* VSi in Cmmm, orthorhombic: DFT-LDA DOS near EF (about ±0.2 eV) 0.707 states/eV per atom, average vF 4.500 10⁵ m/s
* CoVS4 in Cmmm, orthorhombic: PW91 DOS near EF (about ±0.2 eV) 0.739 states/eV per atom
* MnFe2Ni3 in P2/m, monoclinic: GGA-PBE DOS near EF (about ±0.2 eV) 0.728 states/eV per atom, spin polarisation of the electronic states near the Fermi level -32.72 %, largest atomic spin magnetic moment 3.269 μ_B
* Au2InSnSb2 in R3m, rhombohedral, +1.5% [0001] uniaxial strain: GGA-PBE DOS near EF (about ±0.2 eV) 0.458 states/eV per atom, strain energy per atom 0.280 meV atom⁻¹, uniaxial stress (tension positive) 0.098 GPa
* FeCoB in Fmmm: revPBE DOS near EF (about ±0.2 eV) 0.750 states/eV per atom, spin polarisation of the electronic states near the Fermi level -26.25 %, largest atomic spin magnetic moment 1.993 μ_B
* FeCoNi in I4mm, -1% biaxial strain in the (100) plane: r²SCAN DOS near EF (about ±0.2 eV) 0.778 states/eV per atom, average vF 3.449 10⁵ m/s, spin polarisation of the electronic states near the Fermi level -67.05 %, largest atomic spin magnetic moment 2.874 μ_B
* D022 niobium trialuminide in I4/mmm, tetragonal, +0.75% [110]/[001] shear strain: r²SCAN DOS near EF (about ±0.2 eV) 0.115 states/eV per atom, strain energy per atom 0.321 meV atom⁻¹, shearing stress 0.869 GPa
* TiNbGe2Si2 in F222, orthorhombic: r²SCAN+rVV10 DOS near EF (about ±0.2 eV) 0.259 states/eV per atom